Calculated properties

When an O atom (bonded to 2 In, 1 Ga and 1 Zn; 2.91 Å from the defect) at an O vacancy (charge +2; the missing O was bonded to 1 In and 2 Zn; nearest metals In at 2.2 Å, Zn at 2.4 Å, Zn at 2.5 Å, Ga at 2.7 Å and Ga at 2.8 Å) in non-crystalline InGaZnO₄ is calculated with HSE06 on r²SCAN geometries (remark: such values missed their lab check; a learned potential made the glass), the ¹⁷O NMR quadrupolar coupling parameter C_Q is -1.67 MHz.
We ran DFT-r2SCAN on an O atom (bonded to 2 In and 1 Ga; 3.23 Å from the defect) at an O vacancy (charge 0; the missing O was bonded to 3 In; nearest metals In at 1.8 Å, In at 2.2 Å, In at 2.3 Å, In at 2.8 Å and Ga at 3.8 Å) in indium gallium oxide (amorphous, 3 In per 1 Ga) (remark: such values missed their lab check; a learned potential made the glass) and found that its ¹⁷O NMR quadrupolar coupling parameter C_Q is 4.87 MHz and its asymmetry η_Q of the quadrupole coupling tensor is 0.67.
When an O atom (bonded to 1 In and 3 Zn; 2.46 Å from the defect) at an O vacancy holding two H (charge +2; as one H on metal and a hydroxyl; the missing O was bonded to 1 In, 2 Ga and 1 Zn; nearest metals Ga at 1.7 Å, Ga at 2.2 Å, In at 2.4 Å, Zn at 2.5 Å and Zn at 3.6 Å) in amorphous indium gallium zinc oxide with an atomic ratio of In:Ga:Zn = 1:2:1 is calculated with LAK on r²SCAN geometries (remark: such values missed their lab check; a learned potential made the glass), the ¹⁷O NMR quadrupolar coupling parameter C_Q is 1.41 MHz.
When an O atom (bonded to 3 In; 1.93 Å from the defect) at an O vacancy (charge +2; the missing O was bonded to 4 In; nearest metals In at 1.9 Å, In at 2.3 Å, In at 2.6 Å, In at 2.8 Å and In at 3.0 Å) in non-crystalline In₂O₃ is calculated with HSE06 on r²SCAN geometries (remark: such values missed their lab check; a learned potential made the glass; the sign means little, as η is near 1), the ¹⁷O NMR quadrupolar coupling parameter C_Q is 3.99 MHz.